Task: estimate the r²SCAN+rVV10 shifted to the HSE06 gap result for C₂₀H₁₄O₄ (P-1).
Answer: threshold energy for direct absorption of 1 per micrometer 3.14 eV, calculated absorption edge offset above E_g 0.01 eV, threshold energy for direct absorption of 10 per micrometer 3.24 eV, α_direct at λ = 589 nm 0.00 per μm and ideal solar cell efficiency for a 0.5 μm thick absorber with direct absorption only 3.2 %

Q: What does HSE06 give for Cs₅TcO₄Cl₂ (Amm2)?
A: The calculated energy band gap is 2.7 eV.